DFT results

Task: estimate the GGA-PBEsol result for ScGe (Cmcm).
Answer: calculated band gap 0.00 eV

Q: What does GW (G0W0@PBE) give for zinc-blende CuBr?
A: The calculated band gap is 1.30 eV.
When CuBr (F-43m) is measured, the band gap is 2.99 eV (zincblende).

Q: What does LDA (VWN) give for 6H-SiC (P63mc) (started as P63mc)?
A: The calculated band gap is 1.98 eV.
As measured, SiC (P63mc) has a band gap of 2.86 eV (6H, 298 K, indirect).

Task: estimate the AM05 result for β-AlLi.
Answer: calculated band gap 0.00 eV
Experiment gives AlLi (Fd-3m) a band gap of 0 eV (NaTl type, metallic, no gap).

Task: estimate the HSE06@PBE result for MgNaAs (P4/nmm) (biaxially strained by -2% in the (001) plane).
Answer: calculated band gap 1.80 eV

Task: estimate the HSE06@PBE result for HgMgSe2 (P3m1).
Answer: calculated band gap 1.09 eV

Task: estimate the GW (G0W0@PBE) result for PtK2 (Fm-3m).
Answer: calculated band gap 2.46 eV

Q: What does GGA-PBEsol give for Au (Fm-3m) (+3% biaxial strain in the (110) plane, other dimensions held)?
A: The calculated band gap is 0.00 eV.
As measured, unstrained Au (Fm-3m) has a band gap of 0 eV (a metal, no gap).